At the DD-RSH-CAM level, P in an interstitial position in monoclinic Bi1 Sb1 Te3 in P2/m, #10 (chemically ordered alloy) shows a nearest-neighbour distance dNN of P (neighbour: Te), charge +3 of 2.52 Å and a nearest-neighbour distance dNN of P (neighbour: Te), charge -1 of 2.47 Å.